{"compound": "NbZrHfN3", "space_group": "I4mm, No. 107", "system": "(110) slab, thickness t = 4.5 Å", "method": "PW91", "density of states within about 0.2 eV of the Fermi level [states/eV per atom]": 0.484}
{"compound": "MgZn2-type Mg2Ba", "system": "(10-10) slab, thickness t = 11.4 Å", "method": "PBEsol", "density of states within about 0.2 eV of the Fermi level [states/eV per atom]": 0.974}
{"compound": "L11 PdPt", "space_group": "R-3m, No. 166", "system": "(11-20) slab, thickness t = 8.2 Å", "method": "revPBE", "density of states within about 0.2 eV of the Fermi level [states/eV per atom]": 1.887}
{"compound": "Ag7Ca2", "space_group": "Cmcm, No. 63", "system": "(001) slab, thickness t = 7.1 Å", "method": "PBE", "density of states within about 0.2 eV of the Fermi level [states/eV per atom]": 0.308}
{"compound": "B27 titanium monosilicide", "method": "rev-vdW-DF2", "density of states within about 0.2 eV of the Fermi level [states/eV per atom]": 0.317}
{"compound": "PtGe4", "space_group": "P4/nbm, No. 125", "system": "(101) slab, thickness t = 3.8 Å", "method": "PBE", "density of states within about 0.2 eV of the Fermi level [states/eV per atom]": 0.286}
{"compound": "Sn2CuAu", "space_group": "P-6m2, No. 187", "system": "(11-20) slab, thickness t = 6.3 Å", "method": "r2SCAN", "remark": "doubtful", "density of states within about 0.2 eV of the Fermi level [states/eV per atom]": 0.394}
{"compound": "Ta3CN2", "space_group": "Amm2", "system": "(010) surface, 18.3 Å film", "method": "PBEsol", "density of states within about 0.2 eV of the Fermi level [states/eV per atom]": 0.348}
{"compound": "diamond cubic elemental tin", "system": "(111) slab, 15.1 Å layer with hydrogen surface passivation", "method": "LDA", "remark": "doubtful", "density of states within about 0.2 eV of the Fermi level [states/eV per atom]": 0.026}
{"compound": "C54 titanium digermanide", "system": "(001) slab, thickness t = 4.4 Å", "method": "PBE", "density of states within about 0.2 eV of the Fermi level [states/eV per atom]": 0.645}
{"compound": "SrAuSi3", "space_group": "I4mm", "system": "(100) surface, 4.4 Å film", "method": "LDA", "density of states within about 0.2 eV of the Fermi level [states/eV per atom]": 0.562}
{"compound": "AlAg", "space_group": "R-3m, No. 166", "system": "(11-20) slab, thickness t = 10.4 Å", "method": "PW91", "density of states within about 0.2 eV of the Fermi level [states/eV per atom]": 0.386}
{"compound": "Hf2SSe2Te", "space_group": "Pm", "system": "sheet, 1 layer", "method": "PBE+D3(BJ)", "remark": "doubtful", "density of states within about 0.2 eV of the Fermi level [states/eV per atom]": 0.100}
{"compound": "MoVN2", "space_group": "P-6m2, No. 187", "system": "(11-20) slab, thickness t = 4.2 Å", "method": "PBE", "density of states within about 0.2 eV of the Fermi level [states/eV per atom]": 0.799}
{"compound": "Nb3CN2", "space_group": "P-6m2", "method": "PBE", "density of states within about 0.2 eV of the Fermi level [states/eV per atom]": 0.415, "shear modulus (Hill average) [GPa]": 182.8, "Young's modulus (Hill average) [GPa]": 454.9, "elastic constant C11 [GPa]": 528.6, "elastic constant C12 [GPa]": 196.1, "elastic constant C13 [GPa]": 118.2}
{"compound": "MoW", "space_group": "Cmme, No. 67", "system": "(110) slab, thickness t = 6.4 Å", "method": "PBE+rVV10L", "density of states within about 0.2 eV of the Fermi level [states/eV per atom]": 1.026}